DFT results

Formula, Space group, System, experiment, Theory, Remark, Result
ordered Al₀.₁₂₅In₀.₈₇₅, P6̄m2, -, -, r2SCAN meta-GGA, -, mean atomic volume 25.0 Å³ per atom
IrSe₂, Pnma, "In_Ir (site 2 of 2), 1-in-16 replacement", "undoped IrSe2 (Pnma): optical gap = 1.0 eV (300 K, direct, approximate)", HSEsol, -, calculated width of the largest electronic gap close to EF 0.800 eV; calculated energy gap between occupied and unoccupied states 0.800 eV
ordered In₀.₇₅Ga₀.₂₅Se₀.₅S₀.₅, P3m1, "Zn_In (site 4 of 6), 1-in-18 replacement", -, r2SCAN+D3(BJ), "doubtful: the moment doesn't fit the electron count, so bands are partly filled on this k-mesh", net spin magnetic moment per cell 0.556 μ_B; max. atomic spin moment ms 0.050 μ_B
ordered W₀.₇₅Mo₀.₂₅, C2/m, "neutral V_W (site 3 of 3), supercell of 32 atoms", -, DFT (PBEsol), -, D(E) averaged from about 0.4 eV below to about 0.4 eV above EF 0.528 states/eV per atom
BiSn₆Ni, C2/m, -, -, SevenNet-l3i5 (machine-learned potential), -, formation energy from the elements -0.01 eV per atom
HfSnSe₃, P2₁/m, "two-dimensional (2D) nanosheet, thickness of 2 layers", -, N12-SX, -, calculated E_gap 0.53 eV
Nb2MoReSe8, Pmm2, -, -, optB88-vdW, -, D(E) averaged from about 0.4 eV below to about 0.4 eV above EF 0.506 states/eV per atom
fluorite-type Al₂Pt, Fm3̄m, "Mn_Al, 1-in-16 replacement", -, r2SCAN meta-GGA, -, ΔE_sub 0.90 eV
InAg₂Se₂S, Cc, "(0 1 0)-oriented surface, 18.7 Å slab", -, r2SCAN+D3(BJ)-ATM, -, WF 5.96 eV
RhNb₁₄Ta, P4/mmm, -, -, HISS, -, D(E) averaged from about 0.4 eV below to about 0.4 eV above EF 0.959 states/eV per atom
AlNiPdTi, F4̄3m, -, -, SevenNet-l3i5 (machine-learned potential), without LO-TO splitting, highest phonon wavenumber at q = 0 (without LO–TO splitting) 254 1/cm
Pd₃Eu, Pm3̄m, "(1 1 1)-oriented surface, 9.5 Å slab", -, DFT (PBEsol), -, D(E) averaged from about 0.2 eV below to about 0.2 eV above EF 2.747 states/eV per atom; spin polarisation near the Fermi level 77.41 %; max. atomic spin moment ms 6.633 μ_B
In₂Ag₅Au, Pbam, "neutral In_Ag (site 2 of 3), pure-element reservoirs, 32-atom supercell", -, r2SCAN meta-GGA, -, formation enthalpy 0.29 eV
AlZr₃N₂, P6₃/mmc, "O_N, 1-in-12 replacement", -, r2SCAN meta-GGA, -, ΔE_sub -1.58 eV
NaKRbSb, F4̄3m, -, -, HSE06 hybrid DFT, -, calculated width of the largest electronic gap close to EF 1.357 eV; calculated energy gap between occupied and unoccupied states 1.357 eV
Heusler GaMnCo₂, Fm3̄m, "Sn_Mn, 1-in-8 replacement", -, DFT (PBEsol), -, D(E) averaged from about 0.4 eV below to about 0.4 eV above EF 0.662 states/eV per atom; spin polarisation near the Fermi level 54.82 %; net spin magnetic moment per cell 29.56 μ_B; max. atomic spin moment ms 2.762 μ_B